First-principles data

Compound, Symmetry, Theory, Result
Fe2Pd5Pt, Pbam, r²SCAN, average Fe Bader charge 0.88 e; average Pd Bader charge -0.24 e; average Pt Bader charge -0.57 e
K3InF6, Pn-3, r²SCAN, average K Bader charge 0.90 e; average In Bader charge 2.17 e; average F Bader charge -0.81 e
VCrC, P3m1, r²SCAN, average V Bader charge 1.05 e; average Cr Bader charge 0.59 e; average C Bader charge -1.64 e
KFeTi2O6, C2/c, r2SCAN+U, average K Bader charge 0.87 e; average Fe Bader charge 1.87 e; average Ti Bader charge 2.33 e; average O Bader charge -1.23 e
Nb2Fe3Al, P63/mmc, r²SCAN, average Nb Bader charge 0.75 e; average Fe Bader charge -0.91 e; average Al Bader charge 1.22 e
CrRhPt2, I4/mmm, r²SCAN, average Cr Bader charge 1.12 e; average Rh Bader charge -0.08 e; average Pt Bader charge -0.52 e
ScMn2Pd5, I4/mmm, r²SCAN, average Sc Bader charge 1.67 e; average Mn Bader charge 0.80 e; average Pd Bader charge -0.65 e
CuZnGa3, P-1, r²SCAN, average Cu Bader charge -0.14 e; average Zn Bader charge 0.05 e; average Ga Bader charge 0.03 e
Ca3V2O8, C2/m, r²SCAN, average Ca Bader charge 1.64 e; average V Bader charge 2.25 e; average O Bader charge -1.18 e
C17H15BrO4, P-1, r2SCAN+rVV10, average C Bader charge 0.21 e; average H Bader charge 0.07 e; average O Bader charge -1.16 e; average Br Bader charge -0.08 e
Nd2BiO2, I4/mmm, r²SCAN, average Nd Bader charge 2.01 e; average Bi Bader charge -1.23 e; average O Bader charge -1.40 e
CaIn2F6, C2/c, r²SCAN, average Ca Bader charge 1.70 e; average In Bader charge 1.54 e; average F Bader charge -0.80 e
BaSrAl2Ge2, P-3m1, r²SCAN, average Ba Bader charge 1.12 e; average Sr Bader charge 1.35 e; average Al Bader charge 1.07 e; average Ge Bader charge -2.30 e
Co3Ni4Rh, C2/m, r²SCAN, average Co Bader charge 0.17 e; average Ni Bader charge -0.04 e; average Rh Bader charge -0.34 e
Mg4Pd2InGa, P-6m2, r²SCAN, average Mg Bader charge 1.48 e; average Pd Bader charge -2.58 e; average In Bader charge -0.36 e; average Ga Bader charge -0.42 e
Cd3(TeO3)2Br2, C2/m, r2SCAN+rVV10, average Cd Bader charge 1.33 e; average Te Bader charge 2.27 e; average Br Bader charge -0.65 e; average O Bader charge -1.21 e